DFT-PBEsol gives In3GaAsSb3 [Pmm2] a largest Sb–ligand distance in the first coordination shell of 2.799 angstrom.